Calculated properties

| formula | system | theory | remark | result |
|---|---|---|---|---|
| the reaction HCOOH* → CHOH* + O* on Mo(321) precovered with 1.2 C6H6 per nm² | 1.67 nm² cell | rev-vdW-DF2 | this method missed its lab check on clean surfaces' barriers | activation barrier from the adsorbed reactant 0.48 eV; reverse activation barrier from the separately adsorbed products 1.64 eV |
| reaction Al(C2H5)(Cp)* → Al(Cp)* + C2H5* on Al-terminated NiAl(100) | - | r2SCAN+rVV10//rev-vdW-DF2 | the same calculation in rev-vdW-DF2 missed its lab check; an adsorbate's ring lies on the surface, and has nearly left its metal | activation barrier from the adsorbed reactant 0.49 eV |
| loss of one H atom from adsorbed CH2CHCH to the Pt(111) surface, leaving CHCHCH* and H* | - | RPBE//rev-vdW-DF2 | - | activation barrier from the adsorbed reactant 0.92 eV |
| the reaction CH3N(CH)CH2* → CH3N(CH)CH* + H* on Al/Ru-terminated RuAl(110) | - | RPBE//rev-vdW-DF2 | - | activation barrier from the adsorbed reactant 0.57 eV |
| the reaction HCHO* → HCO* + H* on Rh(111) precovered with 9.9 CO per nm² | 1.01 nm² cell | RPBE//rev-vdW-DF2 | the barrier may be too high, as the path starts above the reactants' lowest state; the reactant is unbound in this method, so this means little | activation barrier from the adsorbed reactant 0.75 eV |
| the reaction SiH2CH3* → CH3* + SiH2* on Si-terminated ZrSi2(021) (axes c < a < b) | - | optB88-vdW//rev-vdW-DF2 | the same calculation in rev-vdW-DF2 missed its lab check; the barrier may be too low, as DFT didn't follow the whole path; a much lower path may exist | activation barrier from the adsorbed reactant 1.72 eV |
| decomposition of CHCC* to CH* + C2* on D0₂₃-structured (I4/mmm) ZrAl3(110) with Al termination | - | rev-vdW-DF2 | this method missed its lab check | activation barrier from the adsorbed reactant 1.51 eV |
| elementary step Co(CO)3(NO)* → Co(CO)2(NO)* + CO* on CoAl(110) (Al/Co termination) precovered with 4.4 CH3 per nm² | 0.91 nm² cell | r2SCAN+rVV10//rev-vdW-DF2 | the same calculation in rev-vdW-DF2 missed its lab check on clean surfaces' barriers; the layer rearranges into a higher form than its reference, and a lower one may exist; the saddle has no imaginary mode on a rigid slab; the slab's lower magnetic state isn't used; further bonds break past the saddle | activation barrier from the adsorbed reactant 0.01 eV |
| the reaction SiCl4* → SiCl3* + Cl* on Co/Si-terminated CoSi(100) precovered with 6.8 Cl per nm² | 1.17 nm² cell | RPBE//rev-vdW-DF2 | the surface itself rearranges; the layer rearranges into a higher form than its reference, and a lower one may exist; DFT didn't follow the whole path; the reactant is unbound in this method, so this means little | activation barrier from the adsorbed reactant 3.28 eV |
| the reaction CHCHO* → C2H2* + O* on Ir(100) | - | rev-vdW-DF2 | this method missed its lab check | activation barrier from the adsorbed reactant 0.90 eV |
| reaction Al(N(CH3)2)2(iPr-amd)* → Al(N(CH3)2)2* + iPr-amd* on Al-terminated Ni2Al3(10-11) | iPr-amd: N,N'-diisopropylacetamidinate | rev-vdW-DF2 | this method missed its lab check | activation barrier from the adsorbed reactant 1.27 eV; energy of the transition state relative to the gas-phase reactant -1.25 eV |
| reaction HfH(cyclo[CCHCHCHCH])(NH)* → HfH(cyclo[CCHCHCHCH])* + NH* on Hf/N-terminated HfN(100) | - | r2SCAN+rVV10//rev-vdW-DF2 | the same calculation in rev-vdW-DF2 missed its lab check | activation barrier from the adsorbed reactant 2.20 eV |
| surface reaction SiClI3(a) → SiI3(a) + Cl(a) on the Si termination of hexagonal MoSi2(10-11) | - | r2SCAN+rVV10//rev-vdW-DF2 | the same calculation in rev-vdW-DF2 missed its lab check; the surface itself rearranges | activation barrier from the adsorbed reactant 1.07 eV; energy of the transition state relative to the gas-phase reactant 0.35 eV |
| the reaction Ru(Me-amd)2(CO)2* → Ru(CH3NC(CH3)NCH2)(Me-amd)(CO)2* + H* on Ru(0001) precovered with 5.0 O per nm² | 1.59 nm² cell, Me-amd: N,N'-dimethylacetamidinate | optB88-vdW//rev-vdW-DF2 | the same calculation in rev-vdW-DF2 missed its lab check on clean surfaces' barriers | activation barrier from the adsorbed reactant 0.55 eV; energy of the transition state relative to the gas-phase reactant -3.20 eV; energy of the transition state less that on the clean surface, both relative to the gas 0.92 eV |
| SiHCl3* → SiCl3* + H* on Si-terminated TaSi2(10-12) with 11.8 Si/nm² preadsorbed | 1.53 nm² cell | RPBE//rev-vdW-DF2 | the reactant is unbound in this method, so this means little | activation barrier from the adsorbed reactant 0.56 eV |
| hydrogen loss from adsorbed CH2CHCH (CH2CHCH* → CHCHCH* + H*) on the Ni/Si-terminated NiSi(010) slab with bulk axes b < a < c | - | optB88-vdW//rev-vdW-DF2 | the same calculation in rev-vdW-DF2 missed its lab check | activation barrier from the adsorbed reactant 1.01 eV |
| dissociation of adsorbed SiHN(CH3)2 to adsorbed N(CH3)2 and SiH on Sc/Si-terminated ScSi(010) (c < a < b setting) | - | r2SCAN+rVV10//rev-vdW-DF2 | the same calculation in rev-vdW-DF2 missed its lab check | activation barrier from the adsorbed reactant 0.37 eV |
| CHNH2* → CNH2* + H* on θ-CuAl2(101) (Al/Cu-terminated) | - | rev-vdW-DF2 | this method missed its lab check | activation barrier from the adsorbed reactant 1.19 eV |
| elementary step WBr5* → WBr4* + Br* on tetragonal WSi2(112) (Si termination) with CH3 pre-adsorbed at 4.8 per nm² | 1.24 nm² cell | r2SCAN+rVV10//rev-vdW-DF2 | the same calculation in rev-vdW-DF2 missed its lab check on clean surfaces' barriers; the surface itself rearranges; the layer rearranges into a higher form than its reference, and a lower one may exist | activation barrier from the adsorbed reactant 0.36 eV; energy of the transition state less that on the clean surface, both relative to the gas 2.97 eV |
| reaction Mo(CH3C(CH2)(CH3)N)((CH3)3CN)(N(CH3)2)2* → Mo((CH3)3CN)(N(CH3)2)2* + CH3C(CH2)(CH3)N* on Si-terminated Mo5Si3(110) | - | RPBE//rev-vdW-DF2 | - | activation barrier from the adsorbed reactant 0.07 eV |
| reaction Si3H8* → SiH3SiH2* + SiH3* on Si-terminated IrSi(011) (axes b < a < c) precovered with 2.5 CH2CHCH2 per nm² | 1.57 nm² cell | RPBE//rev-vdW-DF2 | it may split as it lands; the layer rearranges into a higher form than its reference, and a lower one may exist; the path may rise further; only an estimate, as no saddle converged; further bonds break past the saddle; the reactant is unbound in this method, so this means little | activation barrier from the adsorbed reactant 1.82 eV |
| bond scission in MoO(HCl)(NH2)Cl3* to give MoO(NH2)Cl3* and HCl* on a β-Mo2N(001) slab terminated by Mo and N atoms | - | optB88-vdW//rev-vdW-DF2 | the same calculation in rev-vdW-DF2 missed its lab check; only an estimate, as no saddle converged | activation barrier from the adsorbed reactant 0.23 eV |
| decomposition of chemisorbed or physisorbed SiFI2 to surface-bound SiI2 and F on Co/Si-terminated CoSi2(110) | - | RPBE//rev-vdW-DF2 | - | activation barrier from the adsorbed reactant 0.73 eV |